DFT results

crystal, case, theory, remark, Bader charge of the reacting Hf atom at the transition state [e], Bader charge of the reacting O atom at the transition state [e], Bader charge of the reacting Ta atom at the transition state [e], Bader charge of the reacting Cl atom at the transition state [e]
bare monoclinic HfO2(-111), "reaction TaCl5 → TaCl4* + Cl* (dissociative adsorption), 1.31 nm² cell", r2SCAN+rVV10, charges from the smooth valence density, 2.64, -1.17, 2.62, -0.68